DFT results

InGa2AuAs4 (space group Pmm2) by GGA-PBEsol => energy of formation -0.10 eV per atom